{"formula": "InGaZnO4 (amorphous, quench rate = 270 K/ps)", "case": "Ga atom (bonded to 4 O; 3.72 Å from the defect) at an O vacancy holding two H (charge 0; as two H on metals; the missing O was bonded to 2 In, 1 Ga and 1 Zn; nearest metals Ga at 1.8 Å, In at 2.2 Å, In at 2.3 Å, Zn at 2.3 Å and In at 3.6 Å)", "xc": "DFT-r2SCAN", "remark": "such values missed their lab check; a learned potential made the glass", "C_Q(⁷¹Ga) [MHz]": 11.7, "electric field gradient asymmetry parameter": 0.79}